Computed values

At the DFT-r2SCAN level, RbLuO2 (R-3m) shows a theoretical density of 7.47 g/cc, an E_compound − E_competing phases of -98 meV/atom and a cohesive energy per atom of 5.64 eV/atom. Experimentally, it has a density of 7.6 g/cm³.

At the DFT-r2SCAN level, Ti2Co3Ni3 (P-6m2) shows a bulk elastic modulus of 192 GPa.

At the G₀W₀@r2SCAN level, BeMoO4 (Pm-3n) shows a computed minimum direct gap minus fundamental gap from G0W0, excluding exciton binding of 0.00 eV.

At the DFT-HSE06 level, TlBi15O8F32 (P1) shows a computed band gap of 4.23 eV.